Computed values

- ZrHfGe2O8 (space group Amm2, no. 38), in the unit cell of HfZrTi2O8: GGA-PBE conduction-band effective mass 0.23 mₑ
- Al2GaSc3N6 (space group Cm, no. 8), in the unit cell of Sc3InAl2N6: GGA-PBEsol conduction-band effective mass 0.26 mₑ